Calculated properties

formula & symmetry & case & method & remark & result & experiment \\
\hline
MnCuO$_{2}$F$_{2}$ & No. 65 & - & DFT (r2SCAN) & - & magnetic moment 0.67 μB per atom & - \\
stannite copper zinc germanium selenide & - & mercury incorporated on the zinc sublattice, 1 of 4 replaced & Hartree-Fock & - & computed widest gap near the Fermi level 7.402 eV; computed gap between filled and empty levels 7.402 eV & undoped Cu2ZnGeSe4 (phase not stated): band gap 1.63 eV (direct) \\
SrCuBiSe3 & P-1 & neutral Bi-on-Sr antisite, 36-atom cell, from the pure elements & DFT (PBEsol) & - & formation energy 4.12 eV & - \\
MnTi$_{2}$Te$_{6}$ & - & arsenic incorporated on the tellurium sublattice (next to 2 Mn and 1 Ti) in a sheet, 1 of 18 replaced & HISS & - & density of states within about 0.4 eV of the Fermi level 0.178 states/eV per atom; largest spin moment on one atom 4.325 μB & - \\
ordered In$_{0.875}$Ga$_{0.125}$P & No. 8 & germanium incorporated on the phosphorus sublattice (site 5 of 8), 1 of 16 replaced & r²SCAN+D3(BJ)-ATM & doubtful: it includes the strain energy of another functional's geometry & substitution energy 1.60 eV & - \\
Mo$_{5}$Nb$_{6}$Ge & No. 71 & (001) surface, film thickness 20.3 Å & r²SCAN+SOC & - & density of states within about 0.2 eV of the Fermi level 0.696 states/eV per atom & - \\
ZrCuNaTe$_{3}$ & No. 62 & (100) surface, film thickness 22.1 Å & HISS & - & electron affinity 3.36 eV & - \\
Co$_{2}$Mo$_{2}$W & No. 107 & (110) surface, film thickness 8.8 Å & DFT (PBEsol) & - & magnetic moment 0.02 μB per atom & - \\